Computed values

Task: estimate the r2SCAN ΔSCF on r2SCAN+rVV10 geometries result for a Co atom (in C11H10Co2O5; bonded to 4 C and Co, and to Mo of the surface) of the adsorbed product of the step CCTBA → CO* + C11H10Co2O5* (CCTBA dissociates at its Co-C bond) on bare Mo(110) (coverage 0.89 per nm²) (remark: not checked against measurements; the product may have lower forms; less sure for a transition metal in a compound).
Answer: core-level Co 2p3/2 binding-energy shift (relative to Co bonded to 5 C and Co in gaseous CCTBA, after adding the adsorbate-free surface's work function) -3.00 eV, initial-state part of the Co 2p3/2 shift (relative to Co bonded to 5 C and Co in gaseous CCTBA, after adding the adsorbate-free surface's work function) -0.66 eV and final-state (screening) part of the Co 2p3/2 shift (relative to Co bonded to 5 C and Co in gaseous CCTBA, after adding the adsorbate-free surface's work function) -2.34 eV

Task: estimate the RPBE ΔSCF on r2SCAN+rVV10 geometries result for a surface Co atom (bonded to 7 Si, and to Ti of the adsorbate; 0.6 Å below the adsorbate-free surface's top heavy atom) beside reacted TiI4 (split into I3Ti (on Co and Si) and I (on Co and Si)) on Si-terminated bare CoSi$_{2}$(111) surface (outermost trilayer Si-Co-Si) (surface coverage 0.91 nm⁻²) (remark: its lab check passed, but had no case like this; other products may be lower).
Answer: ΔE$_{B}$(Co 2p3/2) relative to the substrate line -0.12 eV

Q: What does RPBE ΔSCF on r2SCAN+rVV10 geometries give for a surface Co atom (bonded to 9 Co, and to O of the adsorbate; 0.2 Å above the adsorbate-free surface's top heavy atom) beside intact adsorbed BuOH on clean Co(0001) (surface coverage 1.19 nm⁻²) (remark: its lab check passed, but had no case like this; about the mean of a spin-split line)?
A: The ΔE$_{B}$(Co 2p3/2) relative to the substrate line is -0.15 eV.

Task: estimate the HSE06 ΔSCF on r2SCAN+rVV10 geometries result for a Co atom (bonded to 5 C and Co) of intact adsorbed dicobalt hexacarbonyl tert-butylacetylene on clean (0001)-oriented α-Al$_{2}$O$_{3}$ surface (surface coverage 0.73 nm⁻²) (remark: not checked against measurements; a bond of the surface opens; less sure for a transition metal in a compound).
Answer: core-level Co 2p3/2 binding-energy shift (relative to Co bonded to 5 C and Co in gaseous CCTBA) -0.02 eV

Q: What does r2SCAN ΔSCF on r2SCAN+rVV10 geometries give for a Co atom (bonded to 6 C, and to 3 Ir of the surface) of intact adsorbed CoCp2 on clean Ir(111) (surface coverage 0.98 nm⁻²) (remark: not checked against measurements; partly dissociated, with a bond stretched by over 18%; may be in another magnetic state; less sure for a transition metal in a compound)?
A: The core-level Co 2p3/2 binding-energy shift (relative to Co bonded to 7 C in gaseous CoCp(CO)2, after adding the adsorbate-free surface's work function) is -2.65 eV, the initial-state part of the Co 2p3/2 shift (relative to Co bonded to 7 C in gaseous CoCp(CO)2, after adding the adsorbate-free surface's work function) is 0.64 eV and the final-state (screening) part of the Co 2p3/2 shift (relative to Co bonded to 7 C in gaseous CoCp(CO)2, after adding the adsorbate-free surface's work function) is -3.29 eV.